{"formula": "La3CoBi", "sg": "I4/mcm", "xc": "MACE-MPA-0 (machine-learned potential)", "remark": "doubtful", "bulk modulus [GPa]": 44}
{"formula": "CsNaCdO2", "sg": "C2/c", "xc": "PBEsol", "bulk modulus [GPa]": 50}
{"formula": "CdZn4Se2Te3", "sg": "R3m", "xc": "PBEsol", "bulk modulus [GPa]": 52}
{"formula": "Zr₂Ti₃Ni₂", "sg": "C2/m, monoclinic", "xc": "PET-OMat-S (machine-learned potential)", "bulk modulus [GPa]": 115}